PBEsol run on Li3NbTe4 (space group P-43m) finished: D_calc = 3.731 g/cc, avg. NN distance rNN = 2.669 Å, a-axis lattice constant = 6.525 Å, average distance between Te and its 4 nearest neighbours = 2.725 Å
LDA run on Bi2O2Se (101) surface (space group I4/mmm), 11.2 Å thick film finished: electron affinity χ = 3.47 eV
r2SCAN run on LaZnSbS (space group P4/nmm), Zr substituting for La, 1 in 8 finished: density of states within about 0.4 eV of the Fermi energy = 0.084 states/eV per atom
RPBE run on AgCo (space group P-6m2) (remark: without LO-TO splitting) finished: highest-frequency Γ mode without LO–TO splitting = 209 cm⁻¹
PBE run on L11 CuNi (11-20) surface (space group R-3m), 8.8 Å thick film finished: avg. NN distance rNN = 2.448 Å, z_max − z_min of the slab's atomic positions = 7.524 Å, smallest interatomic separation = 2.387 Å
WC run on Ni (111) surface (space group Fm-3m), 8.1 Å thick film finished: magnetization M = 0.67 μB/atom
PET-OMat-S (machine-learned potential) run on SnGe2Te3 (space group Cm) finished: formation energy from the elements = -0.16 eV per atom
LDA run on InS2Tl-II (11-20) surface, 3.8 Å thick film (remark: doubtful: it includes the strain energy of another functional's geometry) finished: surface energy σ = 0.35 J m-2
HSE06@PBE run on GaInSe2 (space group Pm), two-dimensional crystal, 1-layer finished: electron affinity χ = 3.87 eV
PBE run on Al2NiTa (100) surface (space group I-4m2), 7.6 Å thick film finished: density of states within about 0.2 eV of the Fermi energy = 0.827 states/eV per atom
r2SCAN run on rutile-type O2Ru, P substituting for O (P_O), substituted fraction x = 1/16 finished: substitutional energy = 3.67 eV
PBEsol run on F6VZr (space group I4/mmm), Ti substituting for vanadium (Ti_V), substituted fraction x = 1/4 finished: computed width of the largest electronic gap close to EF = 0.278 eV, computed HOMO-LUMO gap = 0.000 eV
LDA run on Ag3Mg, (100)-cut slab, ~8 Å thick, outermost Mg replaced by Zn finished: computed VBM–CBM gap = 0.00 eV
PBEsol run on BInP2 (11-20) surface (space group R3m), 5.4 Å thick film finished: E_vac − E_VBM = 4.29 eV
PET-OMat-S (machine-learned potential) run on GeSi3 (space group P3m1) finished: cell volume per atom = 21.1 A^3/atom
PBE run on La2Sb2TeS (space group P4/nmm), Se substituting for S, 1 in 4 finished: a-axis lattice constant = 4.302 Å, c-axis lattice parameter = 19.01 Å, mean distance between the dopant and its 5 nearest neighbours = 3.073 Å, ΔV_atom/V_atom = 0.753 %